Calculated properties

| crystal | space group | system | theory | remark | result |
|---|---|---|---|---|---|
| cubic perovskite strontium tin oxide | - | at 4 GPa | LDA | doubtful | directionally averaged hole effective mass (harmonic mean) 0.973 m₀ |
| Mg<sub>7</sub>O<sub>8</sub>Zn | #10 | at 4.5 GPa | PBE+D3(BJ) | - | directionally averaged hole effective mass (harmonic mean) 2.422 m₀ |
| Br<sub>4</sub>KSc | #65 | - | LDA | - | directionally averaged hole effective mass (harmonic mean) 2.013 m₀ |
| CdS<sub>6</sub>Zn<sub>5</sub> | #156 | at 1.5 GPa | r2SCAN | - | directionally averaged hole effective mass (harmonic mean) 0.625 m₀ |
| Suzuki-type Cl<sub>8</sub>MnNa<sub>6</sub> | - | - | PBEsol | doubtful | directionally averaged hole effective mass (harmonic mean) 3.756 m₀ |
| K<sub>6</sub>S<sub>4</sub>Zn | #186 | +1.5% uniaxial strain along [11-20] | PBE | doubtful | directionally averaged hole effective mass (harmonic mean) 1.342 m₀ |
| BiO<sub>4</sub>S<sub>4</sub>SbTa<sub>2</sub> | - | 2D form | PBEsol | - | directionally averaged hole effective mass (harmonic mean) 0.351 m₀ |
| Pb6SnSe7 | R-3 | - | PBE | doubtful: the gap is so narrow that the bands may be inverted | directionally averaged hole effective mass (harmonic mean) 0.106 m₀ |
| CdHgS<sub>4</sub>Zn<sub>2</sub> | #156 | P3m1 order with 30% unlike pairs | r2SCAN | - | directionally averaged hole effective mass (harmonic mean) 0.532 m₀; energy per atom referenced to the P3m1-ordered phase with 20% unlike pairs 1.187 meV/atom |
| Mo<sub>3</sub>S<sub>8</sub>W | #25 | - | GLLB-SC | - | directionally averaged hole effective mass (harmonic mean) 0.791 m₀ |
| ScSnGeSbSe5 | P3m1 | +1% biaxial strain in the (0001) plane | rVV10 | - | directionally averaged hole effective mass (harmonic mean) 0.651 m₀; E<sub>strained</sub> − E<sub>unstrained</sub> 1.457 meV/atom; mean in-plane stress (negative in compression) 0.879 GPa |
| W4S3Se5 | P3m1 | +2% biaxial strain in the (0001) plane | GFN1-xTB (tight binding) | - | directionally averaged hole effective mass (harmonic mean) 0.642 m₀; E<sub>strained</sub> − E<sub>unstrained</sub> 9.355 meV/atom; mean in-plane stress (negative in compression) 4.016 GPa |